crystal; system; method; remark; result
gaseous OsOF4⁻; doublet, anion of: tetrafluorooxoosmium; ωB97X-D3(BJ); -; "r(Os-O) 1.683 angstrom; shortest centre–ligand Os–F bond distance 1.884 angstrom; maximum centre-to-ligand Os–F distance 1.971 angstrom; min ∠F-Os-F 87 °; maximum F–Os–F valence angle 168 °; F-Os-O bond angle (min.) 96 °"
gaseous Os(OH)3⁻; singlet, anion of: trihydroxoosmium; ωB97X-D3(BJ); a ground state's spin is unsure; "Os–O distance (center to ligand) 1.896 angstrom; O-Os-O bond angle 120 °"